CN$_{3}$NbTi$_{3}$ (P4mm, No. 99) / PBEsol (remark: without LO-TO splitting) / highest Γ-point phonon frequency 663 1/cm
cesium calcium magnesium arsenide (Cs$_{2}$CaMgAs$_{2}$) (P-4m2, No. 115) / PET-MAD-S 1.6 (machine-learned potential) (remark: without LO-TO splitting) / highest Γ-point phonon frequency 246 1/cm
lead calcium telluride (Pb$_{4}$CaTe$_{5}$) (I4/mmm, No. 139) / r²SCAN (remark: without LO-TO splitting) / highest Γ-point phonon frequency 163 1/cm
yttrium platinum palladium silicide (Y$_{2}$Pt$_{3}$PdSi$_{2}$) (P3m1, No. 156) / PET-OMAD-S (machine-learned potential) (remark: without LO-TO splitting) / highest Γ-point phonon frequency 289 1/cm
AgPbS$_{2}$SeY (Cmcm, No. 63) / HSE06 (remark: without LO-TO splitting) / highest Γ-point phonon frequency 271 1/cm
GeSi3O8 (Pmmm) / r²SCAN (remark: without LO-TO splitting) / highest Γ-point phonon frequency 947 1/cm
Al$_{7}$As$_{3}$P$_{2}$Sb$_{2}$ (R3m, No. 160), biaxial ε$_{∥}$ = +3%, (10-10) plane / PET-MAD-S 1.6 (machine-learned potential) (remark: without LO-TO splitting) / highest Γ-point phonon frequency 410 1/cm
aluminum gallium nitride (AlGa$_{2}$N$_{3}$) (Imm2, No. 44) / r²SCAN (remark: without LO-TO splitting) / highest Γ-point phonon frequency 718 1/cm
Fe$_{2}$LiPSi (I4mm, No. 107) / PBEsol (remark: without LO-TO splitting) / highest Γ-point phonon frequency 459 1/cm
Br$_{4}$Ca$_{2}$I$_{2}$KNa (Amm2, No. 38) / r²SCAN (remark: without LO-TO splitting) / highest Γ-point phonon frequency 219 1/cm
Ba-Sr-Au-Ag compound BaSrAuAg (F-43m, No. 216) / HSE06 (remark: without LO-TO splitting) / highest Γ-point phonon frequency 107 1/cm
MgZnS2 (P3m1), +3% uniaxial strain along [1-100] / PBEsol (remark: without LO-TO splitting) / highest Γ-point phonon frequency 364 1/cm
Ba2H3Br (P-3m1), +3% shear strain between [11-20] and [1-100] / PBEsol (remark: without LO-TO splitting) / highest Γ-point phonon frequency 908 1/cm
NaLiTeO4 (I-4), +1.6% uniaxial strain along [110] / B3LYP (remark: without LO-TO splitting) / highest Γ-point phonon frequency 786 1/cm
As$_{2}$La$_{2}$O$_{2}$PdZn (P-4m2, No. 115), uniaxially strained by -0.8% along [100] / MACE-MPA-0 (machine-learned potential) (remark: without LO-TO splitting) / highest Γ-point phonon frequency 402 1/cm
As$_{2}$Ga$_{3}$N (I-4m2, No. 119), biaxial ε$_{∥}$ = +1.5%, (001) plane / PBEsol (remark: without LO-TO splitting) / highest Γ-point phonon frequency 419 1/cm
Sc-Al-Hg compound Sc$_{2}$AlHg (Fm-3m, No. 225) / LDA (remark: without LO-TO splitting) / highest Γ-point phonon frequency 263 1/cm
lanthanum palladium lead silicide (LaPdPb$_{2}$Si) (I4mm, No. 107), lattice parameters set to LaPdGe$_{2}$Si values / HSE06 (remark: without LO-TO splitting) / highest Γ-point phonon frequency 499 1/cm
GaGeP (P3m1), +4.5% shear strain between [0001] and [11-20] / Hartree-Fock+SOC (remark: without LO-TO splitting) / highest Γ-point phonon frequency 415 1/cm
hafnium tin oxide (HfSnO) (P3m1, No. 156) / r²SCAN (remark: without LO-TO splitting) / highest Γ-point phonon frequency 410 1/cm
Ag2SnSSe2 (Cmc21) / PBEsol (remark: without LO-TO splitting) / highest Γ-point phonon frequency 287 1/cm
Co-Au-Ni compound CoAuNi (I4mm, No. 107) / PET-OMat-S (machine-learned potential) (remark: without LO-TO splitting) / highest Γ-point phonon frequency 246 1/cm
AlAs$_{4}$BIn$_{2}$ (Amm2, No. 38), pressurized to 4 GPa / vdW-DF3-opt1 (remark: without LO-TO splitting) / highest Γ-point phonon frequency 557 1/cm
Ba$_{2}$LuO$_{6}$P (Fm-3m, No. 225) / vdW-DF2 (remark: without LO-TO splitting) / highest Γ-point phonon frequency 666 1/cm